crystal  system  functional  remark  result
interstitial O in amorphous In2O3  charge -2, as an oxide ion, with O bonded to In at 2.16 Å, In at 2.18 Å, In at 2.20 Å, In at 2.27 Å  r²SCAN  a learned potential made the glass  highest harmonic vibrational frequency of the defect atoms (host fixed) 525 1/cm
F on O's site in amorphous In-Zn oxide (In:Zn = 5:1)  charge +1, as a fluoride ion, with F bonded to Zn at 1.98 Å, In at 2.10 Å  r²SCAN  a learned potential made the glass  highest harmonic vibrational frequency of the defect atoms (host fixed) 444 1/cm; net atomic charge of that F from Bader analysis -0.79 e
fluorine substituting for oxygen in amorphous InGaZnO4 with a low density of 4.75 g/cm³  charge +1, as a fluoride ion, with F bonded to Ga at 1.87 Å, Zn at 2.24 Å  r²SCAN  a learned potential made the glass  highest harmonic vibrational frequency of the defect atoms (host fixed) 406 1/cm; net atomic charge of that F from Bader analysis -0.80 e
interstitial Cl in amorphous In-Ga-Zn oxide (In:Ga:Zn = 1:2:1)  charge -1, as a chloride ion, with Cl bonded to In at 2.56 Å, In at 2.68 Å  r²SCAN  a learned potential made the glass  highest harmonic vibrational frequency of the defect atoms (host fixed) 259 1/cm; net atomic charge of that Cl from Bader analysis -0.67 e